Simulation summary

compound  symmetry  case  functional  remark  result
monoclinic SrAlSiN₃  Cc  gap: HSE06, wavelength: 589, thickness: 500  r²SCAN with independent particles and HSE06's gap, where absorption reaches 1 per μm  by direct transitions alone, 0.60 eV above the indirect gap  photon energy at which absorption reaches 1 per μm 5.20 eV
LaZnSn  P63/mmc  (11-28) surface  r²SCAN+rVV10  -  surface energy 1.17 J/m²
rhombohedral YCr(BO₃)₂  R3̄  -  HSE06, on the structure from r²SCAN+U  -  electronic permittivity 3.49
CsZnAuSe2  Cmme  temperature: 900, bands: hse06, doping: 19  r²SCAN's bands fitted to HSE06's (with spin-orbit coupling)  -  band gap of the bands used, in HSE06 with spin-orbit coupling, negative for an overlap 2.66 eV
rhombohedral CdAlSbTe  R3m  -  r²SCAN's bands fitted to HSE06's (with spin-orbit coupling)  -  band gap of the bands used, in HSE06 with spin-orbit coupling 1.74 eV
tetragonal YMo₂Al₄  I4/mmm  -  r²SCAN  -  energy of formation -0.42 eV per atom
tetragonal Nb₅GeB₂  I4/mcm  spin-orbit: if heavy  r²SCAN with the coupling to phonons  -  Sommerfeld coefficient γ in r2SCAN, with any correction for spin-orbit coupling 8.51 mJ/(mol K²)
MgPt5P  P4/mmm  -  r²SCAN, at 300 K with vibrations  -  volume at 300 K with vibrations by r2SCAN 15.34 Å³ per atom
triclinic PdV₂O₆  P1̄  temperature: 300  Boltzmann equation in the hybrid HSE06  relaxed again into space group C2/m, with a volume 32% larger than its try's  mean lattice thermal conductivity at 300 K by the Boltzmann equation in HSE06 5.32 W/(m K); lattice thermal conductivity in its worst direction at 300 K by the Boltzmann equation in HSE06 4.52 W/(m K); ratio of the best direction's lattice thermal conductivity to the worst's at 300 K by the Boltzmann equation in HSE06 1.40; mean width of the phonons, as a share of their frequency, in HSE06 at 300 K 2.5 %; share of the lattice thermal conductivity that is tunnelling between modes in HSE06 at 300 K 6.52 %
orthorhombic Ti₃GeC  Cmcm  -  r²SCAN  -  volume 13.8 Å³ per atom
orthorhombic Mg₂Pd₅Al  Pbam  -  r²SCAN  -  energy of formation -0.77 eV per atom
monoclinic BaBS₃  P2₁/c  -  r²SCAN  -  shear modulus 12 GPa; Young's modulus 32 GPa